[revPBE] tetragonal CuGaSi (P4_2/mmc) (remark: doubtful: it includes the strain energy of another functional's geometry): ΔE relative to the F-43m configuration = 9.523 meV atom⁻¹
[LDA] MnAuNiIn (P4/nmm) (remark: doubtful: it includes the strain energy of another functional's geometry): ΔE relative to the F-43m configuration = 4.177 meV atom⁻¹
[PBEsol] cubic YScAuGa (P-43m) (remark: doubtful): ΔE relative to the F-43m configuration = -11.16 meV atom⁻¹
[AM05] LiPbTiH6 (P4/nmm) (remark: doubtful: it includes the strain energy of another functional's geometry): ΔE relative to the F-43m configuration = 31.79 meV atom⁻¹
[PBE] tetragonal LiZnN (P4/nmm): ΔE relative to the F-43m configuration = 86.51 meV atom⁻¹
[r²SCAN] tetragonal KSrZrNbO6 (P4/nmm): ΔE relative to the F-43m configuration = 28.52 meV atom⁻¹
[PBE] LiAuSb (P-43m) (remark: doubtful: it includes the strain energy of another functional's geometry): ΔE relative to the F-43m configuration = 78.83 meV atom⁻¹
[AM05] LaPbAlTiO6 (P42/mmc) (remark: doubtful: it includes the strain energy of another functional's geometry): ΔE relative to the F-43m configuration = 10.11 meV atom⁻¹
[optB86b-vdW] tetragonal LaPbAlNbO6 (P4/nmm) (remark: doubtful: it includes the strain energy of another functional's geometry): ΔE relative to the F-43m configuration = -18.33 meV atom⁻¹
[PBEsol] tetragonal BaSrRuTiO6 (P4_2/mmc) (remark: doubtful: it includes the strain energy of another functional's geometry): ΔE relative to the F-43m configuration = 1.721 meV atom⁻¹
[PBE] tetragonal NaBaZrBiO6 (P4/nmm): ΔE relative to the F-43m configuration = -4.751 meV atom⁻¹
[PBEsol] BaSrHfZrO6 (P42/mmc): ΔE relative to the F-43m configuration = 0.220 meV atom⁻¹
[PET-OMat-S (machine-learned potential)] rhombohedral InAlSb2 (R3m): ΔE relative to the F-43m configuration = 0.144 meV atom⁻¹
[PBE] cubic LuPtBi (P-43m) (remark: doubtful: it includes the strain energy of another functional's geometry): ΔE relative to the F-43m configuration = 210.6 meV atom⁻¹
[r²SCAN] cubic PtPdSi (P-43m) (remark: doubtful: it includes the strain energy of another functional's geometry): ΔE relative to the F-43m configuration = 12.79 meV atom⁻¹
[PBE] tetragonal BaPbZrNbO6 (P4_2/mmc) (remark: doubtful: it includes the strain energy of another functional's geometry): ΔE relative to the F-43m configuration = 2.508 meV atom⁻¹
[SCAN] cubic MnPtAgPb (P-43m) (remark: doubtful: it includes the strain energy of another functional's geometry): ΔE relative to the F-43m configuration = 20.97 meV atom⁻¹
[revPBE] tetragonal ZrNF (P4/nmm): ΔE relative to the F-43m configuration = -190.0 meV atom⁻¹
[PBE] TiSiO4 (Pmma): ΔE relative to the F-43m configuration = 17.28 meV atom⁻¹
[PBEsol] MnCoS (P4/nmm) (remark: doubtful): ΔE relative to the F-43m configuration = 66.35 meV atom⁻¹
[r²SCAN] tetragonal NbNiSi (P4_222) (remark: doubtful: it includes the strain energy of another functional's geometry): ΔE relative to the F-43m configuration = 329.2 meV atom⁻¹
[PBE] PtCdPb (P-43m) (remark: doubtful): ΔE relative to the F-43m configuration = 35.21 meV atom⁻¹
[WC] CsKWF6 (P4/nmm): ΔE relative to the F-43m configuration = -7.009 meV atom⁻¹